Computed values

Task: estimate the r2SCAN+rVV10 result for wurtzite-structure AlN containing 8.33 at.% magnesium and 8.33 at.% zirconium relative to total cations ((0001) film, 0% biaxial strain, one Al40Mg4Zr4N48 SQS) (remark: this method missed its lab check).
Answer: squared thickness-mode coupling factor k_t² 10.9 %

Task: estimate the PBE0-D4//rev-vdW-DF2 result for the sublimation 1/2 Al2(C4H11N2)2(Me)4(s) → AlC6H17N2(g) (C4H11N2 has SMILES CC(C)(C)N[NH-]) (molecular crystal, space group Pca21, 4 formula units per primitive cell, hypothetical packing copied from the Ga analogue, an ordered model of a disordered crystal) (remark: the same calculation in rev-vdW-DF2 missed its lab check on differences between like compounds).
Answer: electronic sublimation energy (no vibrational corrections) 153.6 kJ/mol and subl. enthalpy (298 K, ΔE_static − 2RT approximation) 148.6 kJ/mol

Task: estimate the transition-state theory on rev-vdW-DF2//r2SCAN+rVV10 result for the reaction Si3H8(g) + H* → Si2H5* + SiH4(g) (exchange with a surface group; the molecule's Si atom gives one of its own H atoms to the leaving group, and takes the surface's) at a surface Si atom at a step's edge on H-covered Si(001)-2×1 with unrebonded SB steps (4.73 nm² cell) (remark: not checked against measurements).
Answer: log10(k/s⁻¹) from the adsorbed state at 800 °C 5.1 and log10(k/s⁻¹) from the adsorbed state at 1000 °C 6.2

Task: estimate the r2SCAN on HSE06 geometries result for B on Si's site next to P on Si's site in β-Si3N4 in P63/m (charge +1, spin 1/2, about C1 symmetry, nucleus: Si with 4 N at 1.71 to 1.82 Å, 1.82 Å from the atom with the most spin).
Answer: spin-up minus spin-down electron count in the atom's Voronoi cell -0.002 electrons

Q: What does ωB97M-V//ωB97X-D3(BJ) give for gas-phase OH⁺ formation via e⁻ + RuCl3(OH) → RuCl3 + OH⁺ + 2e⁻ (remark: not checked against measurements)?
A: The 0 K thermochemical threshold energy is 15.56 eV.

Q: What does r2SCAN give for substitutional Cl at the Ir site of the Σ5 (310)[001] symmetric tilt grain boundary in CsCl-type IrAl (lowest-energy site, one solute atom per 0.85 nm²)?
A: The nearest Ir neighbour distance from the Cl solute is 2.32 Å, the nearest Al neighbour distance from the Cl solute is 2.34 Å, the QTAIM charge of the Cl solute is -0.82 e and the atomic volume of the Cl solute (Voronoi) is 16.3 Å³.

Q: What does r2SCAN give for an In atom (with a share of the trapped electrons; neighbours O at 2.21, 2.25, 2.28, 2.28 and 2.35 Å; nearest metal Ga at 2.81 Å; 1.78 Å from the defect) at an O vacancy (charge 0; the missing O was bonded to 2 In and 1 Ga; nearest metals Ga at 1.6 Å, In at 1.8 Å, In at 2.4 Å, Ga at 3.3 Å and Zn at 3.4 Å) in a-InGaZnO4 model prepared by cooling at 3 K/ps (remark: not checked against measurements; a learned potential made the glass; with the core hole its sign may differ)?
A: The initial-state chemical shift of the In 1s binding energy from its mean in the defect-free film is 0.29 eV and the defect-induced initial-state shift in the In 1s binding energy of the same atom is 0.16 eV.

Task: estimate the transition-state theory on ωB97M(2)//PBE0-D3(BJ) result for the gas-phase reaction NiHF → Ni + HF (remark: not checked against measurements).
Answer: log10 of the HPL rate constant k∞ in s⁻¹ at 200 °C -6.7, log10 of the HPL rate constant k∞ in s⁻¹ at 300 °C -3.2 and log10 of the HPL rate constant k∞ in s⁻¹ at 400 °C -0.7

Q: What does LC-ωPBE-D3(BJ)/SMD//B3LYP-D4 give for the aqueous cleavage of the Si-Si bond of Si(SiH3)2(OH)-SiH3 (a cluster model of silicon) by HF2⁻ with NH4⁺ (3 further explicit waters, etchant at 1 mol/L, its parts already together, associative path) (remark: this method missed its lab check; the change with temperature is unreliable)?
A: The log10 of the per-bond transition state theory rate in s⁻¹ at 80 °C with 1 M preformed etchant complex is -4.1.

Q: What does r2SCAN give for V_Al–V_Ca complex in Al4Ca in I4/mmm, #139 (remark: this method missed its lab check on diffusion in compounds; a lower path may exist)?
A: The migration barrier in the basal plane is 1.75 eV, the basal-plane diffusion activation energy Q, E_f + E_m, stoichiometric composition at 300 °C is 3.07 eV and the migration energy in the basal plane, referenced to the lowest-energy metastable state on the migration path is 1.61 eV.

Q: What does PBEsol on rescaled r2SCAN geometries give for a substrate-free layer, 1.15 nm thick, parallel to the (111) plane of aluminum in Fm-3m, #225 (thickness: 5 atomic layers, top-side adsorbate: ordered Cl at 7.3 atoms/nm², temperature: 300 K, transport direction: [1-21]) (remark: not checked against measurements; the adsorbed atoms are so close that they probably repel and overlap)?
A: The Sharvin conductance per unit width with E_F shifted by -0.2 eV is 13.4 G₀/nm, the Sharvin conductance per unit width with E_F shifted by -0.1 eV is 13.0 G₀/nm, the Sharvin conductance per unit width with E_F shifted by +0.1 eV is 14.9 G₀/nm and the Sharvin conductance per unit width with E_F shifted by +0.2 eV is 14.6 G₀/nm.

Task: estimate the ωB97M-V//ωB97X-D3(BJ) result for the gas-phase dissociation GaMe2(StBu)⁻ → GaMe2⁻ + StBu (remark: not checked against measurements).
Answer: dissociation energy at 0 K 2.79 eV

Task: estimate the ωB97M-V//r2SCAN+rVV10 result for NH2 adsorbed on the hydroxylated bixbyite Y2O3 (111) surface (3.1 bridging OH nm⁻²) (not dissociated, surface concentration 0.52E14 cm-2) (remark: not checked against measurements).
Answer: E_ads (negative for stable adsorption) -0.65 eV

Q: What does RPBE at r2SCAN's lattice give for the (F_O–H_i) defect complex in HZO in Pc, #7 (polar orthorhombic phase, Hf and Zr in alternate (001) planes, charge -2, at a 3-fold site of O, C1 symmetry, local vibrational mode: the 2nd highest of 3)?
A: The harmonic frequency calculated in the 96-atom host supercell with one k-point is 1284 cm^-1.

Q: What does HSE06 + Boltzmann transport with a constant relaxation time give for Li3Pd in Fm-3m, #225 (crystal structure from r2SCAN) (remark: the same calculation in r2SCAN missed its lab check on Hall coefficients for a constant mean free path)?
A: The initial slope dρ_H/dB of the ordinary Hall resistivity at 295 K (negative if electron-like) is 0.457 ×10⁻¹⁰ m³/C.

Q: What does HSE06 give for an O vacancy with added SH near the interface of amorphous Al2O3 on amorphous InGaZnO4 (0.2 Å into the amorphous InGaZnO4 from interface 1) (remark: one site in one model; the passivant doesn't stay bonded at the defect)?
A: The spin-only total magnetic moment of the supercell, charge state +3 is 0.00 μ_B.

Task: estimate the PBEsol result for the Fe_C defect in 3C-silicon carbide in F-43m, #216 (charge q = 0, off-site relaxation of Fe, quasi-interstitial beside the vacant site) (remark: from a small supercell, whose images affect the defect strongly).
Answer: d(Fe–Si) for the 3 closest Si neighboring Fe or its starting site 2.10 Å, d(Fe–C) for the 3 closest C neighboring Fe or its starting site 2.16 Å and interatomic distance between Fe and the 4th nearest of the silicon atoms neighboring it or its starting position 3.10 Å

Task: estimate the PBEsol result for epitaxial Rh strained to the in-plane lattice of Pt(111) (remark: the same calculation in r2SCAN+rVV10 missed its lab check on wetting).
Answer: energy per atom to add ML 1, referenced to strain-free bulk metal (negative if wetting) 0.38 eV, layer-resolved formation energy per atom, ML 2, relative to unstrained bulk metal -0.06 eV, layer-resolved formation energy per atom, ML 3, relative to unstrained bulk metal 0.03 eV, Δγ for the first monolayer, bulk-metal reference 0.92 J m-2, cohesive energy per atom of the first monolayer on the substrate, including film–substrate bonding, vs. free atoms (positive = bound) 6.29 eV and ΔE_bury per atom (first ML beneath one substrate layer) -0.41 eV

Q: What does rev-vdW-DF2//r2SCAN+rVV10 give for (cyclopentadienyl)tris(dimethylamido)hafnium adsorbed on a full inhibitor layer of butyltrihydroxysilane (bound by Si(nBu)(OH)3 + OH* → SiC4H11O3* + H2O; 4.2 per nm²) on amorphous HfO2 with 6.7 OH/nm² (1.19 nm² periodic slab model) (remark: not checked against measurements; one patch of a glass that a learned potential made; the reference layer relaxed to a lower form)?
A: The ΔE_ads for the molecularly adsorbed state (negative = stable) is -0.66 eV.

Q: What does harmonic transition-state theory on rev-vdW-DF2 give for the loss of one Cl atom from adsorbed Al(CH3)3Cl to the Ru(0001) surface, leaving Al(CH3)3* and Cl* (remark: this method missed its lab check on barriers; a bond is so stretched that an adsorbate may be little more than its pieces; the barrier may be far too high, as the path may not begin at the reactant's lowest pose; further bonds break past the saddle)?
A: The log10 k_fwd (s⁻¹) at 200 °C is -2.4, the log10 k_fwd (s⁻¹) at 300 °C is 0.6 and the log10 k_fwd (s⁻¹) at 400 °C is 2.7.

Task: estimate the ωB97M-V//ωB97X-D3(BJ) result for the gas-phase dissociation SiCl2I⁺ → SiClI + Cl⁺ (remark: not checked against measurements).
Answer: dissociation energy at 0 K 8.25 eV

Task: estimate the RPBE//rev-vdW-DF2 result for the reaction H2* → 2 H* on Ir(111) precovered with 2.5 (MeCp) per nm² (1.61 nm² cell) (remark: the saddle is mainly another motion than the bond's breaking; the clean surface's cell may differ in width; the clean surface's value is doubtful).
Answer: ΔΔE_TS (covered − clean, each vs. gas phase) 0.46 eV

Task: estimate the HSE06 result for O-site Cl in amorphous Ga-Zn mixed oxide ([Ga]:[Zn] = 1:1) (O site originally coordinated by two Ga at 1.84 and 1.86 Å and one Zn at 1.94 Å) (remark: a learned potential made the glass; not checked against measurements; one site in one model; includes a lasting rearrangement of the glass).
Answer: E_c − ε(+/-) -0.22 eV

Q: What does ωB97X-D3(BJ) give for gaseous PtF4⁺ (quartet, cation of: platinum tetrafluoride)?
A: The zero-point energy is 0.258 eV, the lowest harmonic vibrational frequency is 103 cm^-1 and the highest harmonic vibrational frequency is 795 cm^-1.

Q: What does LDA give for wurtzite Al0.75Sc0.25N with 12.5% B on the cation sublattice (σ = 0, Al30Sc12B6N48 SQS (one configuration), homogeneous P reversal, wurtzite → h-BN-like → inverted wurtzite)?
A: The spontaneous polarization P_s (half the switched charge along c) is 113.3 μC cm⁻².

Task: estimate the r2SCAN molecular dynamics result for the recoil ejection of Cl from the surface of (2×1)-reconstructed germanium (100) surface with one chlorine atom bonded to each dimer atom (outermost Cl atom with 1 Cl-Ge bond to the surface, 4.043 eV recoil along the outward surface normal, 1.28 nm² cell, 0 K, single trajectory).
Answer: Cl restoring force (t = 13.19 fs) 2.43 eV/Å, Cl restoring force (t = 25.24 fs) 2.05 eV/Å, Cl restoring force (t = 43.66 fs) 1.47 eV/Å, Cl restoring force (t = 68.14 fs) 0.65 eV/Å and Cl restoring force (t = 99.4 fs) 0.27 eV/Å

Task: estimate the r2SCAN result for Ag migration by the interstitial mechanism in zinc-blende SiGe in F-43m (an ordered alloy, path: the lowest for long-range travel, charge +1) (remark: not checked against measurements).
Answer: migration barrier 0.39 eV, migration volume (positive if pressure raises the barrier) 3.4 Å³, strain derivative of the migration barrier for biaxial strain in the (001) plane (tensile positive) -23 meV/%, lower limit over orientations of the slope of hopping barrier versus tensile strain, uniaxial loading along [110] -28 meV/% and maximum strain derivative of the migration barrier over orientations, uniaxial stress along [110] (tensile strain positive) 6 meV/%

Q: What does PBEsol + Boltzmann transport with a constant mean free path give for Pt5CdAs in P4/mmm (r2SCAN structure) (remark: the same calculation in r2SCAN missed its lab check)?
A: The 1/(e·abs(mean R_H)) at 295 K is 1.15 ×10²² cm⁻³ and the Hall mobility per nm of mean free path at 295 K is 3.63 cm2/V·s.

Task: estimate the r2SCAN-D4//ωB97X-D3(BJ) result for the reaction RhCl(CO)(g) + e⁻ → Rh(CO)(g) + Cl⁻(g) (remark: not checked against measurements; a ground state's spin is unsure).
Answer: 0 K thermochemical threshold energy -0.04 eV

Task: estimate the r2SCAN result for wurtzite AlN with 8.33% La on the cation sublattice ((0001) layer under equibiaxial strain of -1%, one Al44La4N48 special quasi-random cell, domain-wall-free polarity inversion through the h-BN-like layered structure) (remark: the same calculation in r2SCAN+rVV10 missed its lab check; real films switch at far lower fields).
Answer: theoretical intrinsic coercivity from the steepest slope of the polarization-reversal path, forward 44.4 MV/cm and backward-switching intrinsic E_c, from the steepest gradient of the energy–polarization path 42.9 MV/cm

Q: What does rev-vdW-DF2//r2SCAN+rVV10 give for the reaction [C6H6N]* + TiCl4 → Cl* + [C6H6N]TiCl3 at a full inhibitor layer of aniline (bound by aniline + OH* → C6H6N* + H2O; 2.7 per nm²), less one molecule per cell, on amorphous TiO2 with 4.1 OH/nm² (1.46 nm² periodic slab model) (remark: not checked against measurements; one patch of a glass that a learned potential made)?
A: The reaction energy between isolated reactants and isolated products is -0.02 eV.

Task: estimate the ωB97M-V//ωB97X-D3(BJ) result for the gas-phase dissociation MnI3⁺ (rearranged) → MnI2 + I⁺ (remark: not checked against measurements; includes a large, rough spin-orbit shift).
Answer: dissociation energy at 0 K 2.49 eV